## Ti5In2 (C2/m), (0 0 1) surface
r2SCAN meta-GGA results
surface energy: 1.64 J/m2

## Cd2GeAs4 (Pnma)
r2SCAN meta-GGA results
energy of the cheapest swap of two unlike atoms: 0.72 eV

## Ag2BeSiTe4 (I-4)
the study of doping limits (r2SCAN+rVV10, against HSE06's band edges) results
n-type doping limit below the conduction-band bottom: 1.05 eV
p-type doping limit above the valence-band top: -0.14 eV

## Cu2MgSnSe4 (I-4)
HSE06 hybrid DFT results
formation energy: -0.65 eV/atom